We ran r2SCAN on an O vacancy in amorphous In-Ga oxide (In:Ga = 1:5) (remark: a learned potential made the glass; probably too shallow; leaves out levels buried in the valence band) and found that its std. dev. over sites of the occupied defect KS level, charge 0 is 0.35 eV. When O vacancy in amorphous In–Zn–O with a cation ratio In:Zn of 2:1 is calculated with DD-PBE0 (remark: a learned potential made the glass; may be too deep; leaves out levels buried in the valence band; some of its traps are shallow in r2SCAN, and may ionise in a larger cell), the std. dev. over sites of the occupied defect KS level, charge 0 is 0.34 eV. When an O vacancy holding one H in amorphous Ga-Zn oxide (Ga:Zn = 1:2) is calculated with HSE06 (relaxed in HSE06) (remark: a learned potential made the glass; not checked against measurements; leaves out levels buried in the valence band; some of its traps are shallow in r2SCAN, and may ionise in a larger cell), the std. dev. over sites of the occupied defect KS level, charge -1 is 0.38 eV. When V_O defect in amorphous InGaZnO4 with a low density of 5.53 g/cm³ is calculated with DD-PBE0 (remark: a learned potential made the glass; may be too deep; leaves out levels buried in the valence band; some of its traps are shallow in r2SCAN, and may ionise in a larger cell), the std. dev. over sites of the occupied defect KS level, charge 0 is 0.39 eV. When an O vacancy holding one H in amorphous In-Ga oxide (In:Ga = 1:1) is calculated with r2SCAN (remark: a learned potential made the glass; not checked against measurements; leaves out levels buried in the valence band; some of its traps are shallow in r2SCAN, and may ionise in a larger cell), the std. dev. over sites of the occupied defect KS level, charge -1 is 0.38 eV. We ran DD-PBE0 on H_i defect in amorphous In-Ga-Zn oxide, cation ratio In:Ga:Zn = 1:4:1 (remark: a learned potential made the glass; not checked against measurements; leaves out levels buried in the valence band; some of its traps are shallow in r2SCAN, and may ionise in a larger cell) and found that its standard deviation over sites of the filled Kohn-Sham defect level (charge -1, as a hydroxyl beside two trapped electrons) is 0.41 eV.